At the AM05 level, CaIn2Te4 in #82 shows a ΔH_f of -0.60 eV atom⁻¹.
At the PET-OMat-S (machine-learned potential) level, CuBaH3 in #221 shows a ΔH_f of -0.28 eV atom⁻¹.